Calculated properties

[DFT (PBE)] La-Ni compound LaNi₂ (space group P6/mmm), (101̄1) surface, ISPIN = 1: E_surf = 0.97 J/m²